According to r2SCAN+D3(BJ), calcium magnesium selenide (CaMg3Se4) (space group Cm) (ε_[010] = -3.6%, uniaxial) has an E(ε) − E(0) of 4.643 meV per atom and a uniaxial normal stress (compression negative) of -1.520 GPa.
At the r2SCAN level, rutile GeO2 (space group P42/mnm) (+0.8% uniaxial strain along [001]) shows an E(ε) − E(0) of 0.784 meV per atom and a uniaxial normal stress (compression negative) of 3.600 GPa.
According to PET-OMat-S (machine-learned potential), rock-salt SnSe (ε_[111] = -1.5%, uniaxial) has an E(ε) − E(0) of 0.622 meV per atom and a uniaxial normal stress (compression negative) of -0.471 GPa.
At the r2SCAN+D4 level, Cs2SeI4 (space group I4/mmm) (-3% biaxial strain in the (001) plane) shows an E(ε) − E(0) of 4.747 meV per atom and a mean in-plane stress σ∥ (positive = tensile) of -0.540 GPa.
At the PBEsol level, barium lanthanum niobium oxide (Ba2LaNbO6) (space group R-3) (ε_biax = +1.6% in the (0001) plane) shows an E(ε) − E(0) of 5.671 meV per atom and a mean in-plane stress σ∥ (positive = tensile) of 3.576 GPa.
According to GFN1-xTB (tight binding), InGa3As4 (space group Pmm2) (-0.5% biaxial strain in the (010) plane) has an E(ε) − E(0) of 0.395 meV per atom and a mean in-plane stress σ∥ (positive = tensile) of -0.508 GPa.
According to PET-OMAD-S (machine-learned potential), scandium gallium aluminum nitride (ScGaAl2N4) (space group Pmm2) (+2% biaxial strain parallel to (001), zero out-of-plane strain) has an E(ε) − E(0) of 10.66 meV per atom and a mean in-plane stress σ∥ (positive = tensile) of 7.079 GPa.
According to SevenNet-l3i5 (machine-learned potential), the Mg-Sc-Cu compound MgScCu2 (space group Fm-3m) (ε_biax = -2% in the (111) plane) has an E(ε) − E(0) of 5.752 meV per atom and a mean in-plane stress σ∥ (positive = tensile) of -2.911 GPa.